Simulation summary

Task: estimate the DFT (LDA) result for a sheet of MoSeTe in R3m (1 layer) (remark: doubtful).
Answer: orientationally averaged effective hole mass (harmonic average) 0.817 m₀

Q: What does DFT-PBEsol give for LuGaO$_{3}$ in R3c (remark: doubtful)?
A: The orientationally averaged effective hole mass (harmonic average) is 7.274 m₀.

Q: What does DFT-PBE give for ScGa2AlN4 in P2/m?
A: The orientationally averaged effective hole mass (harmonic average) is 0.585 m₀.

Task: estimate the DFT-r2SCAN result for a 2D form of MnP$_{2}$SnSeS$_{5}$.
Answer: orientationally averaged effective hole mass (harmonic average) 0.646 m₀ and highest spin moment of any atom 4.296 μB